Computed values

hybrid DFT (HSE06) run on substitutional N_O in the O-enriched (+5.6 O/nm²) Mo(110)/m-HfO2(010)/Mo(110) junction, in m-HfO2, 9.9 Å from the outermost atomic plane of the electrode at interface 1, coordinated by 3 Hf, 9.4×10¹³ cm⁻² (remark: one site in one model) finished: defect charge state in electronic equilibrium with the electrode = -1 e, number of electrons transferred from the defect to the electrode (Bader) = -0.39, shortest bond distance from the N atom, to a neighboring Hf = 1.98 Å, nitrogen Bader charge = -1.70 e
HSE06 on r2SCAN geometries run on a-In2O3, H atom (neighbours In at 1.79 Å (which has 5 O), In at 1.86 Å (4 O); nearest O at 2.31 and 2.59 Å) at interstitial H (charge -1; as H on metal; nearest metals In at 1.8 Å, In at 1.9 Å, In at 2.8 Å, In at 2.9 Å and In at 3.5 Å) (remark: such values missed their lab check, which had only other elements; a learned potential made the glass; usually not the lowest form at this charge) finished: ²H QCC (C_Q) = 0.081 MHz, ηQ = 0.14
r2SCAN with a full core hole run on amorphous InGaZnO4 (cooled at 3 K/ps), O atom (neighbours Ga at 1.88 Å (which has 4 O), Ga at 1.92 Å (3 O), Zn at 1.98 Å (4 O), Zn at 2.19 Å (4 O); 2.12 Å from the defect) at an O vacancy (charge 0; the missing O was bonded to 1 In, 1 Ga and 1 Zn; nearest metals Ga at 1.5 Å, Zn at 1.8 Å, In at 1.8 Å, In at 3.4 Å and Zn at 3.4 Å) (remark: such values missed their lab check; a learned potential made the glass) finished: O K-edge XAS onset shift vs. the same atom in the defect-free structure = -0.58 eV, centre-of-gravity shift of the O K-edge absorption spectrum with respect to the same atom in the defect-free cell = -0.38 eV
HISS run on o-HfO2 (space group Pca21, orthorhombic), Ti_Hf defect, spin-polarized, total moment 1 μB at charge state -1 and 2 μB at charge state -2 (remark: this method missed its lab check) finished: trap level Et − Ev (2−/−) = 5.76 eV, trap depth Ec − Et (2−/−) = 1.21 eV
RPBE//rev-vdW-DF2 run on elementary step Ru(PF3)5* → Ru(PF3)4* + PF3* on Ru(0001) at an N precoverage of 3.8 nm⁻², 1.59 nm² surface supercell (remark: an adsorbed state may be short-lived; the barrier may be too high, as the path starts above the reactants' lowest state; further bonds break past the saddle) finished: reverse activation energy relative to the separately adsorbed products = 2.96 eV
r2SCAN+rVV10 run on OH-terminated amorphous SiO2 (4.1 OH nm⁻²), reaction [C4H12NSi]* + Mo(C6H6)2 → [C4H12NSi]Mo(C6H6)* + C6H6 at a full inhibitor layer of bis(dimethylamino)dimethylsilane (bound by SiMe2(NMe2)2 + H* → SiC4H12N* + C2H7N; 2.1 per nm²), 1.45 nm² surface unit cell (remark: not checked against measurements; from a constrained structure, not a true saddle; one patch of a glass that a learned potential made; the slab has a lower form) finished: activation barrier relative to the adsorbed state = 1.82 eV
PBEsol (partly with r2SCAN force constants) + T-matrix and Boltzmann transport run on diamond cubic Si, Ti_i defect, net charge: +1, unpaired electrons: 3, free-carrier scattering omitted (remark: the same calculation in r2SCAN missed its lab check on dopants that give free carriers; leaves out scattering by the defect's spin or reorientation) finished: concentration of defects at which the phonon thermal conductivity at 300 K falls by 10% = 1.4e+19 cm^-3, concentration of defects at which the phonon thermal conductivity at 300 K falls by 50% = 2.1e+20 cm^-3
r2SCAN+rVV10 run on amorphous Si3N4 with 4.3 NH2 and 4.3 NH per nm², etch step (*N)SiF3 + H2O(g) → *NH + SiF3(OH)(g) (H2O breaking the last Si-N back bond; once the site has reacted with 2 HF; the site also has a dative bond to *NH2), at the Si that starts bonded to F at 1.61, F at 1.61, F at 1.63, N at 1.73 and N at 2.15 Å, whose 1.73 Å bond breaks, 1.16 nm² cell (remark: its edge-sharing tetrahedra may be unusually reactive; one patch of a glass that a learned potential made; one site of one small amorphous model; the surface is metastable, as it has a lower form) finished: length of the new nitrogen–hydrogen bond in the reaction product = 1.02 Å
r2SCAN+rVV10//rev-vdW-DF2 run on adsorbed CH3CHO on the Ni-terminated (100) surface of δ-Ni2Si (axis convention b < a < c) (remark: the same calculation in rev-vdW-DF2 missed its lab check) finished: adsorption energy (negative values indicate binding) = -1.10 eV, formation energy E_f with respect to gaseous CH4, H2O and H2 = 1.78 eV
ωB97M-V//r2SCAN+rVV10 run on adsorbate-free β-Ga2O3(010), reaction Ga* + SiBr4(g) → [1 Si in Ga's place, with 1 Br adsorbed]* + GaBr3(g) at a top Ga atom (originally bonded to 3 O), surface unit cell of 1.37 nm² (remark: not checked against measurements; the surface is metastable, as it has a lower form) finished: reaction energy ΔE of the surface conversion = -4.00 eV
PBE0-D3(BJ)//ωB97X-D3(BJ) run on the gas-phase dissociation GeF(OH) → Ge(OH) + F (remark: not checked against measurements) finished: ΔE_diss(0 K) = 5.53 eV
harmonic transition-state theory on RPBE//rev-vdW-DF2 run on Cl atom transfer from adsorbed CH3Cl to the Al-terminated Al3Ti(110) surface, leaving CH3* finished: log10 of the forward rate coefficient in s⁻¹ at 200 °C = 3.5, log10 of the forward rate coefficient in s⁻¹ at 300 °C = 5.1, log10 of the forward rate coefficient in s⁻¹ at 400 °C = 6.2, log10 of the reverse rate coefficient in s⁻¹ per surface site at 300 °C, for unit coverages of the reacting species = -7.0, base-10 logarithm of the reactive sticking coefficient at 300 °C = -10.1
r2SCAN+rVV10 on rev-vdW-DF2 geometries run on pristine Cu(111), ordered monolayer of the phosphonic acid C10H6F17O3P (R-PO(OH)2 → RPO3H* + ½ H2, R = 1H,1H,2H,2H-perfluorodecyl) (remark: not checked against measurements; a small difference, which magnifies errors) finished: differential reaction energy per molecule from 2.60 to 3.04 molecules/nm² (negative = favorable) = -4.7 eV, differential reaction energy per molecule from 3.04 to 3.64 molecules/nm² (negative = favorable) = -3.3 eV